Calculated properties

MACE-MPA-0 (machine-learned potential) gives rhombohedral ordered K0.5Li0.5BiO3 in No. 155 (remark: doubtful: the cell and its end members may not have kept one structure) an E_mix (ref. LiBiO3 and KBiO3, both R-3c) of 57.46 meV per atom.